{"compound": "Y3ZnAl2", "space_group": "P-3m1", "method": "r²SCAN", "enthalpy of formation [eV per atom]": -0.45}
{"compound": "monoclinic V6C5", "space_group": "C2/m", "system": "neutral point defect Vac_C (site 3 of 3), C-rich limit, 33-atom supercell", "method": "GGA-PBEsol", "defect formation energy [eV]": 1.43}
{"compound": "RbK2P", "space_group": "Fm-3m", "method": "r2SCAN+SOC", "conduction-band effective mass [m_e]": 0.19}
{"compound": "BaMg2Ga6", "space_group": "Immm", "method": "HSE", "remark": "doubtful: it includes the strain energy of another functional's geometry", "enthalpy of formation [eV per atom]": -0.27}
{"compound": "InAuNiSn", "space_group": "C2/m", "method": "r²SCAN", "density of electronic states g(E) within roughly 0.2 eV on either side of the Fermi level [states/eV per atom]": 0.457}
{"compound": "Hf6AlAs2", "space_group": "P-62m", "method": "GGA-PBEsol", "volume [Å³ per atom]": 19.0}
{"compound": "Ti2CoIn", "space_group": "C2/m", "method": "PET-OMat-S (machine-learned potential)", "remark": "without LO-TO splitting", "highest Γ-point phonon frequency [1/cm]": 284}
{"compound": "MgS2(11-20)", "space_group": "R-3m", "system": "3.9 Å slab", "method": "PET-OMAD-S (machine-learned potential)", "surface energy [J/m2]": 0.54}
{"compound": "TaPtZn2", "space_group": "P4mm", "system": "W substituting for Ta, 1 in 8", "method": "HSE", "remark": "doubtful: it includes the strain energy of another functional's geometry", "energy of substitution [eV]": 0.79}
{"compound": "Rb2CuCl2Br2(001)", "space_group": "Cmce", "system": "10.7 Å slab", "method": "GGA-PBEsol", "avg. NN distance r_NN [Å]": 2.603, "extent of the slab's atomic coordinates along the surface normal [Å]": 10.14, "shortest interatomic distance [Å]": 2.230}
{"compound": "Ti10Ge7", "space_group": "P-31m", "system": "point defect Mn_Ti (site 2 of 3), on 1 of 20 sublattice sites", "method": "r²SCAN", "unit-cell parameter a [Å]": 7.661, "cell parameter along the c axis [Å]": 5.306, "average distance from the impurity site to the 8 nearest atoms [Å]": 2.694, "change in cell volume per atom [%]": -0.372}
{"compound": "GdNi4As2(100)", "space_group": "P42/mnm", "system": "14.4 Å slab", "method": "GGA-PBEsol", "surface energy [J/m2]": 1.80}
{"compound": "ordered Zr0.5Ti0.5SeTe", "system": "point defect Ta_Zr in a sheet, on 1 of 12 sublattice sites", "method": "LDA", "remark": "doubtful", "electron work function [eV]": 5.03}
{"compound": "Ca5GaGe2", "space_group": "I4/mcm", "method": "LDA", "remark": "doubtful: the average over energy may be far from the value at the Fermi level itself, and can even change the other way", "density of electronic states g(E) within roughly 0.4 eV on either side of the Fermi level [states/eV per atom]": 0.644}
{"compound": "Sr2CaNi7B2", "space_group": "C2/m", "system": "Pt substituting for Ni (6-fold site), 1 in 21", "method": "HSE", "remark": "doubtful: it includes the strain energy of another functional's geometry", "energy of substitution [eV]": -2.01}
{"compound": "LiZrCu4", "space_group": "F-43m", "method": "LDA", "remark": "doubtful: it includes the strain energy of another functional's geometry", "enthalpy of formation [eV per atom]": -0.11}
{"compound": "Fr2NaAsBr6(110)", "space_group": "Fm-3m", "system": "7.8 Å slab", "method": "r2SCAN+D3(BJ)+SOC", "remark": "doubtful: it includes the strain energy of another functional's geometry", "surface energy [J/m2]": 0.21}
{"compound": "BaTiF6", "space_group": "R-3m", "system": "(11-20) surface, 14.8 Å film", "method": "vdW-DF3-opt2", "E_vac − E_CBM [eV]": 4.66}
{"compound": "LiNbO3-type MgTiO3", "space_group": "R3c", "system": "point defect Fe_Mg, on 1 of 8 sublattice sites", "method": "DD-r2SCANH", "calculated HOMO-LUMO gap [eV]": 2.657, "net spin magnetic moment per cell [μB]": 4, "maximum site-projected spin moment [μB]": 3.631}
{"compound": "Ti2MnFe(110)", "space_group": "Fm-3m", "system": "4.1 Å slab", "method": "r²SCAN", "remark": "doubtful", "electron work function [eV]": 4.20}
{"compound": "ordered Cd0.4Zn0.6S0.4Se0.6", "space_group": "R3m", "method": "LDA", "m_h* (harmonic average over directions) [m_e]": 0.229}
{"compound": "Co2Pd2Ni", "space_group": "R3m", "system": "(11-20) surface, 5.2 Å film", "method": "r²SCAN", "electron work function [eV]": 4.51}
{"compound": "Sr3LaPd4", "space_group": "P4/mmm", "system": "neutral Sr interstitial, 32-atom cell", "method": "r²SCAN", "largest displacement magnitude among host-lattice atoms [Å]": 1.390}
{"compound": "TaSn2S2Se4", "space_group": "P3m1", "system": "neutral Se vacancy (site 3 of 4), 36-atom cell", "method": "vdW-DF-cx", "density of electronic states g(E) within roughly 0.4 eV on either side of the Fermi level [states/eV per atom]": 0.294}